harmonic transition-state theory on r²SCAN+rVV10//rev-vdW-DF2 gives N2H4* + Cl* -> NH2NH* + HCl* on Rh (111) (remark: the same calculation in rev-vdW-DF2 missed its lab check on barriers; the slab's lower magnetic state isn't used) a log10 of the forward rate constant in site⁻¹ s⁻¹ at 200 °C and unit coverages of -2.8, a log10 of the forward rate constant in site⁻¹ s⁻¹ at 300 °C and unit coverages of -0.1, a log10 of the forward rate constant in site⁻¹ s⁻¹ at 400 °C and unit coverages of 1.9 and a log₁₀(k_−1/s⁻¹), reverse step, per site with θ = 1 for each reacting adsorbate, T = 300 °C of 8.4.